DFT results

BaBeNpN3 (P-1) was studied in r2SCAN shifted to the HSE06 gap, where its refractive index at long wavelengths equals 2.47, its electronic permittivity equals 6.10, its refractive index at 589 nm equals 2.71, its birefringence at long wavelengths equals 0.394, its birefringence at 589 nm equals 0.531 and its onset of direct absorption at 1 per μm equals 2.33 eV.
Ca2MnH6 (Fm-3m) was studied in r2SCAN shifted to the HSE06 gap, where its refractive index at long wavelengths equals 2.01, its electronic permittivity equals 4.02, its refractive index at 589 nm equals 2.06, its onset of direct absorption at 1 per μm equals 3.33 eV, its computed onset above band gap equals 1.19 eV and its onset of direct absorption at 10 per μm equals 4.38 eV.